First-principles data

Formula & Space group & Theory & Result \\
\hline
Na2Mg(CO3)2 & R-3 & r2SCAN shifted to the HSE06 gap & direct absorption onset at α = 1 μm⁻¹ 7.12 eV; calculated absorption threshold measured from the band-gap energy 0.54 eV; direct absorption onset at α = 10 μm⁻¹ 8.24 eV; 589 nm absorption coefficient due to k-conserving transitions 0.00 per μm; η_max of an ideal 0.5 μm thick solar cell (direct transitions only) 0.0 % \\
Ga₄NiNd & Cmcm, #63 & r²SCAN & electric field gradient (EFG) Vzz at nickel nuclei -1.60 ×10²¹ V/m²; asymmetry parameter η of the Ni EFG tensor 0.13; magnitude of the Ni quadrupole coupling constant 6.25 MHz; highest Ni NQR frequency 3.13 MHz \\